Calculated properties

Compound	Case	Method	Remark	Shortest bond from adsorbate C to surface Ni [Å]	Longest C-H bond length within the adsorbate [Å]	Longest C-C bond length within the adsorbate [Å]
CH2CHCH2/SiCl-covered δ-Ni2Si(100) (b < a < c, Ni-terminated, 5.7 SiCl/nm²)	1.05 nm² cell	rev-vdW-DF2	the layer rearranges into a higher form than its reference, and a lower one may exist	2.05	1.10	1.45